First-principles data

A (100) slab of Mg2CuInS4 [I-42m, #121] (11.2 Å film) was studied in PBEsol+D3(BJ), where its calculated band gap equals 1.18 eV.
A neutral Ni vacancy (site 1 of 4) in Zr2FeNi9 [P4/mmm] (48-atom cell) was studied in DFT (PBEsol), where its electronic DOS in a window of about ±0.4 eV centered on the Fermi energy equals 0.513 states/eV per atom, its spin polarization near the Fermi level equals -21.34 %, its net spin magnetisation per cell equals 18.83 μ_B and its maximum local spin moment equals 3.061 μ_B.
Within r²SCAN+SOC, the neutral v(Sn) defect (site 3 of 3) in La4PdSn3 [Pmm2, #25] (32-atom cell) is found to have an electronic DOS in a window of about ±0.4 eV centered on the Fermi energy of 0.835 states/eV per atom.
The F(O) defect (site 4 of 6) in aluminium niobate (AlNbO4) [P2, #3] (1 in 24) was studied in r²SCAN+D3(BJ)-ATM, where its net spin magnetisation per cell equals 1 μ_B.
A (100) slab of NiAlNO [P4/nmm, #129] (3.5 Å film) was studied in HSE06 hybrid DFT, where its EA equals 4.18 eV.
Within rev-vdW-DF2, the Cu(Ag) defect in AgSn5 [Fmmm, #69] (1 in 4) (remark: doubtful: it includes the strain energy of another functional's geometry) is found to have an energy of substitution of 0.13 eV.
Within r2SCAN meta-GGA, Hf2Ti2CrN4 [Cm, #8] is found to have an electronic DOS in a window of about ±0.4 eV centered on the Fermi energy of 0.404 states/eV per atom, a spin polarization near the Fermi level of -8.35 % and a maximum local spin moment of 2.098 μ_B.
Within HSE06 hybrid DFT, the neutral v(Se) defect (site 5 of 5) in MgZn5SSe5 [Cm, #8] (36-atom cell) is found to have a calculated maximum gap around the Fermi energy of 2.404 eV and a calculated occupied-unoccupied gap of 2.404 eV.
Si substituting for C in RbC2O2 [P-1] (1 in 12) was studied in HSE06 hybrid DFT (remark: doubtful: it includes the strain energy of another functional's geometry), where its energy of substitution equals 0.07 eV.
A (001) film of zirconium(IV) sulfide (ZrS2) (about 13 Å thick, with Te for the outermost S) was studied in r2SCAN meta-GGA, where its work function Φ equals 5.17 eV.
A (11-20) slab of HfTaGaC [P-3m1, #164] (7.9 Å film) was studied in HSE06 hybrid DFT (remark: doubtful: it includes the strain energy of another functional's geometry), where its surface energy per unit area equals 2.63 J m-2.
The N(As) defect (site 1 of 2) in ordered AlP0.375As0.25Sb0.375 [Cm, #8] (1 in 4) was studied in DFT (PBEsol), where its energy of substitution equals 0.19 eV.
Within SevenNet-0 (machine-learned potential), the Ba(La) defect in LaPd5P [P4/mmm, #123] (1 in 4) is found to have an energy of substitution of 1.83 eV.
Within PET-OMAD-S (machine-learned potential), BaYPt2 [P4/mmm, #123] is found to have a mean atomic volume of 23.5 Å3/atom.
A (10-11) slab of HfTa2Nb2 [R-3m, #166] (11.7 Å film) was studied in r2SCAN meta-GGA, where its electronic DOS in a window of about ±0.2 eV centered on the Fermi energy equals 1.409 states/eV per atom.
A (001) slab of scheelite-type gadolinium vanadate (5.6 Å film) was studied in HSE12s, where its EA equals 3.50 eV.
Within DFT (PBEsol), the (110) surface of TiCo2Si [Fm-3m] (4.0 Å film) is found to have an electronic DOS in a window of about ±0.2 eV centered on the Fermi energy of 0.824 states/eV per atom and a maximum local spin moment of 0.000 μ_B.
SnHgS2 [P-3m1, #164] was studied in PET-OMAD-S (machine-learned potential), where its lowest zone-centre optic mode frequency (negative when imaginary) equals 15.92 cm^-1.
Ni substituting for Pt (next to 10 Pt and 2 Sc) in ScPt7 [Fm-3m] (1 in 28) was studied in rMS-RPBEl, where its electronic DOS in a window of about ±0.4 eV centered on the Fermi energy equals 0.964 states/eV per atom.
Within optB88-vdW, Na substituting for Si in CsCl-type RuSi [Pm-3m] (1 in 16) (remark: doubtful: it includes the strain energy of another functional's geometry) is found to have an energy of substitution of 1.33 eV.
A (11-20) slab of ordered Mg0.4Zn0.6S0.6Te0.4 [R3m, #160] (4.1 Å film) was studied in r2SCAN meta-GGA, where its surface energy per unit area equals 0.34 J m-2.
Within vdW-DF3-opt1, a (001) slab of Ir2Ni [I4/mmm, #139] (5.4 Å film) is found to have an electronic DOS in a window of about ±0.2 eV centered on the Fermi energy of 1.563 states/eV per atom.
Within HSEsol+SOC, a (100) slab of LaIrSbO [P4/nmm, #129] (10.5 Å film) is found to have a calculated band gap of 0.00 eV.
Within HSE06 hybrid DFT, the Sb(Si) defect (site 1 of 3) in Y2PtNi3Si4 [P-4m2, #115] (1 in 16) is found to have an electronic DOS in a window of about ±0.4 eV centered on the Fermi energy of 0.347 states/eV per atom.
Within PET-OMat-S (machine-learned potential), the neutral Ag(i) defect in Ag2CuSnSe4 [I-4, #82] (32-atom cell, from the pure elements) is found to have a ΔE_f of 0.26 eV.
Within DFT (PBEsol), ZrMn2B2 [I4/mmm] is found to have a ΔE_f of -0.62 eV per atom.
Within r2SCAN meta-GGA, CuAuInAlTe4 [I-4, #82] is found to have a theoretical density of 6.284 g/cm³, a mean NN distance of 2.635 Å, a lattice parameter a of 6.227 Å, a c lattice constant of 12.44 Å, an average bond length from Cu to its 4 closest atoms of 2.571 Å and an average bond length from Au to its 4 closest atoms of 2.737 Å.
MnFe2Al [I4/mmm, #139] was studied in HSE06 hybrid DFT, where its calculated maximum gap around the Fermi energy equals 0.270 eV, its calculated occupied-unoccupied gap equals 0.270 eV and its maximum local spin moment equals 3.196 μ_B.
Within r2SCAN meta-GGA, Na4InBr5 [I4/m, #87] is found to have a mean atomic volume of 28.7 Å3/atom.
The (010) surface of FrZnI3 [Cmc21] (7.4 Å film) was studied in PET-MAD-S 1.6+D3(BJ) (machine-learned potential), where its surface energy per unit area equals 0.16 J m-2.
A neutral La interstitial in LaZnSi [I-4m2] (30-atom cell, from the pure elements) was studied in DFT (PBEsol), where its ΔE_f equals 2.79 eV.
NbMoPd4 [Pmmm, #47] was studied in r2SCAN meta-GGA, where its ΔE_f equals -0.27 eV per atom.